| Formula | System | Functional | Remark | Result |
|---|---|---|---|---|
| PtSSe (Se-Pt-S from the top) on PtSe2 halfway between AbC AbC and AbC BcA stacking | stacking written from the bottom layer up, anion sites capitalized, lattice mismatch fully accommodated by strain | r²SCAN+rVV10 | not checked against measurements | energy difference ΔE from the AbC AbC configuration 41.88 meV per unit cell; vertical separation between the closest atomic planes of neighboring layers 3.078 angstrom; out-of-plane potential difference (top minus bottom, in vacuum) 545.3 mV |
| HfSSe (Se-Hf-S from the bottom) on HfSe2 bilayer with the HfSe2 layer on AbC and the HfSSe layer on BcA sites | stacking written from the bottom layer up, anion sites capitalized, lattice mismatch fully accommodated by strain | r²SCAN+rVV10 | not checked against measurements | energy difference ΔE from the AbC AbC configuration 22.54 meV per unit cell; vertical separation between the closest atomic planes of neighboring layers 3.275 angstrom; out-of-plane potential difference (top minus bottom, in vacuum) 66.9 mV; wavenumber of the rigid-layer shear mode 9.6 1/cm; wavenumber of the rigid-layer breathing mode 26.4 1/cm; net number of electrons transferred per unit area from the lower layer to the upper layer 0.12 ×10¹² cm⁻² |
| a parallel bilayer of CdI2 in AbC BcA stacking | sites lettered from the bottom, anions in capitals | r²SCAN+rVV10 | not checked against measurements | energy difference ΔE from the AbC AbC configuration 1.57 meV per unit cell |
| ZrSSe (Se/Zr/S, bottom to top) atop monolayer ZrS2, AbC CaB stacking | stacking written from the bottom layer up, anion sites capitalized, lattice mismatch fully accommodated by strain | optB86b-vdW | not checked against measurements; sensitive to the choice of valence shells | energy difference ΔE from the AbC AbC configuration 82.36 meV per unit cell; vertical separation between the closest atomic planes of neighboring layers 3.527 angstrom |
| a bilayer of ZrSSe (Se-Zr-S from the bottom) on SnS2 midway between AbC AbC and AbC BcA stacking | sites lettered from the bottom, anions in capitals, strained to a common lattice | optB86b-vdW | not checked against measurements; sensitive to the choice of valence shells | energy difference ΔE from the AbC AbC configuration 26.82 meV per unit cell; vertical separation between the closest atomic planes of neighboring layers 3.103 angstrom |
| a parallel bilayer of MgCl2 on SnS2 in AbC BcA stacking | sites lettered from the bottom, anions in capitals, strained to a common lattice | rev-vdW-DF2 | not checked against measurements | energy difference ΔE from the AbC AbC configuration 1.74 meV per unit cell; vertical separation between the closest atomic planes of neighboring layers 3.109 angstrom; out-of-plane potential difference (top minus bottom, in vacuum) 95.1 mV; wavenumber of the rigid-layer shear mode 18.1 1/cm; wavenumber of the rigid-layer breathing mode 37.7 1/cm |
| bilayer of HfSSe (Se-Hf-S from the bottom) on HfSSe (S-Hf-Se from the bottom) in AbC BcA stacking | site letters run upward through the stack, cations lowercase and anions uppercase | optB86b-vdW | not checked against measurements; sensitive to the choice of valence shells | energy difference ΔE from the AbC AbC configuration 27.79 meV per unit cell; vertical separation between the closest atomic planes of neighboring layers 3.203 angstrom |
| a parallel bilayer of CdCl2 on SnSe2 in AbC BcA stacking | sites lettered from the bottom, anions in capitals, strained to a common lattice | optB86b-vdW | not checked against measurements; sensitive to the choice of valence shells | energy difference ΔE from the AbC AbC configuration 3.99 meV per unit cell; vertical separation between the closest atomic planes of neighboring layers 3.096 angstrom |
| SnSe2 monolayer capped by SnSSe (Se-Sn-S from the bottom), with the cap layer shifted 5/12 of the long in-plane cell diagonal from AbC CaB stacking | lateral sites named A, B, C from below, anions in upper case, cations in lower case, layers strained to a common in-plane lattice, AbC AbC at 1/3 | r²SCAN+rVV10 | not checked against measurements | energy difference ΔE from the AbC AbC configuration 10.98 meV per unit cell; vertical separation between the closest atomic planes of neighboring layers 3.226 angstrom; out-of-plane potential difference (top minus bottom, in vacuum) -300.6 mV |